compound; space group; theory; effective mass of electrons [m_e]
Pb3ZnSTe3; Amm2, no. 38; MS1; 0.21
LiBaInSb2; I-4m2; r2SCAN meta-GGA; 0.23
Na2ThAu2Se4; C2/m; HSE06 hybrid DFT; 0.23
Sr2PtSe; R-3m, no. 166; DFT (PBEsol); 0.22
Ag2ZnSiTe4; I-42m; r²SCAN+D4+SOC; 0.07
Cd4PbS3Se2; Imm2, no. 44; DFT (PBEsol); 0.69
KLiBeTe2; P3m1, no. 156; DFT (PBEsol); 0.20
TiSnPtS6; P3m1, no. 156; r²SCAN+D3(BJ); 0.94